First-principles data

[PBE+U] NaFeV2O7 (P2/c): heat of formation = -2.2 eV/atom
[PBE+D3] Zn2AsBr (R3m): lowest zone-center optical phonon frequency (negative if imaginary) = 43.66 cm^-1
[DFT (r2SCAN)] 2H-AgCoO2 (P6_3/mmc), +0.75% biaxial strain in the (0001) plane: E_strain = 1.386 meV per atom, average in-plane stress (tensile positive) = 2.674 GPa
[Stillinger-Weber (force field)] Hg5S3Se2 (R3m): bulk modulus B_0 = 61 GPa